DFT results

We ran r2SCAN+rVV10 on the etch step CF4(g) → CF3 (on 1 Al and 1 O) + F (on 1 Al) (CF4 breaking its C-F bond) on amorphous Al2O3 (bare surface) (1.11 nm² surface cell) (remark: one patch of a glass that a learned potential made) and found that its fluorine–carbon separation in the transition state for the bond that breaks is 1.95 Å and its TS imag. freq. (lower limit) is 295 cm-1.